DFT results

Mg₂PdZn₆ (C2/m) | r²SCAN | elastic constant C11 135 GPa | elastic constant C12 57.5 GPa | elastic constant C13 47.1 GPa | elastic constant C22 124 GPa | elastic constant C23 58.8 GPa | elastic constant C33 141 GPa